First-principles data

| crystal | space group | system | functional | remark | result |
|---|---|---|---|---|---|
| Pt₂SnBi | P6̄m2 | - | AM05 | doubtful: it includes the strain energy of another functional's geometry | heat of formation -0.31 eV atom⁻¹ |
| ordered PtS₀.₅Se₁.₅ | - | neutral vacant Se site (VSe) (site 2 of 6) in a sheet, 36-atom cell, from the pure elements | PBEsol | - | defect formation enthalpy ΔHf 1.89 eV |
| Ca₂NiN₂ | I4/mmm | substitutional As impurity at the N site (AsN), 1 in 12 | PBEsol | doubtful: it relaxed to a cell whose proportions differ from the given one's by over 8% | total spin magnetic moment of the cell 0.122 μB; maximum site-projected spin moment 0.939 μB |
| Cu₃NbS₂Te₂ | Cmm2 | substitutional I impurity at the Te site (ITe), 1 in 8 | PBEsol | doubtful | substitution energy E_sub 0.81 eV |